Computed values

formula, space group, functional, result
Zr7HfO12S4, P21, HSE, calculated minimum vertical gap between the valence and conduction bands 2.09 eV
RbTlO2, R-3m, HSE, calculated minimum vertical gap between the valence and conduction bands 2.16 eV; calculated band gap with SOC 2.02 eV
In2HgSe2, R-3m, r²SCAN+rVV10, calculated minimum vertical gap between the valence and conduction bands 0.90 eV
alpha-sodium azide, -, HSE, calculated minimum vertical gap between the valence and conduction bands 5.87 eV
Al3In2As5, Cmc21, r²SCANh, calculated minimum vertical gap between the valence and conduction bands 2.08 eV; calculated band gap with SOC 1.98 eV; theoretical density 4.60 g/cm3; formation energy ΔEcp relative to the most competing phases 8 meV per atom
HgLi2SiSe4, I-4, HSE, calculated minimum vertical gap between the valence and conduction bands 2.97 eV
chromium vanadate, C2/m, r²SCAN+U, calculated minimum vertical gap between the valence and conduction bands 1.44 eV
Sc3Cu2AgSe6, C2/m, HSE, calculated minimum vertical gap between the valence and conduction bands 1.75 eV